Simulation summary

With r2SCAN+rVV10, we obtain for Y4SiTe3 (Cmmm) a color coordinate L* of 63, a redness (a*) of -1, a yellowness (b*) of 6 and a chroma (C*_ab) of 6. Calculations on CsSO3Cl (P21/c) with r²SCAN yield an electron density-of-states effective mass of 2.8 m0, an effective conduction band density of states (300 K) of 1.2e+20 cm^-3, a ΔE to next CB of 0.03 eV, a valence-band hole effective mass of 49 m0, an effective hole mass for density of states calculations of 27 m0 and a hole effective density of states (Nv) at 300 K of 3.6e+21 cm^-3.